Crystal, Case, Theory, Remark, ⁷¹Ga quadrupole coupling C_Q (eQV_zz/h) [MHz]
a-InGaZnO4, "Ga atom (bonded to 5 O; 3.79 Å from the defect) at interstitial H (charge -1; as H on metal; nearest metals Zn at 1.6 Å, In at 2.0 Å, Zn at 2.5 Å, Zn at 2.5 Å and Ga at 3.0 Å)", HSE06 on r2SCAN geometries, such values missed their lab check; a learned potential made the glass; usually not the lowest form at this charge, -29.5